Sc4TiVNi6 [C2/m], at a pressure of 15 GPa
functional: r2SCAN meta-GGA
atomic volume: 13 Å³ per atom